Computed values

## gaseous Hf(OMe)4(OH2), name: aquatetramethoxohafnium
ωB97M-V//ωB97X-D3(BJ) results
change in the cation's energy on relaxing from the neutral's geometry: -1.11 eV